Computed values

Compound & Space group & Theory & Heat of formation [eV per atom] \\
\hline
La8Pt5AuPb2 & Fmm2 & PET-OMAD-S (machine-learned potential) & -0.96 \\